Simulation summary

[DFT-r2SCAN] CSe2 (#136), P41212 starting geometry (remark: doubtful: it includes the strain energy of another functional's geometry): energy per atom referenced to the Pbcn structure = -0.050 meV atom⁻¹
[GFN1-xTB (tight binding)] fluorite TiO2 (#225): energy per atom referenced to the Pbcn structure = 407.1 meV atom⁻¹
[DFT-PBEsol] anatase-type SnO2: energy per atom referenced to the Pbcn structure = 59.14 meV atom⁻¹
[DFT-r2SCAN] CO2 (#136), P41212 starting geometry (remark: doubtful: it includes the strain energy of another functional's geometry): energy per atom referenced to the Pbcn structure = -3.56 meV atom⁻¹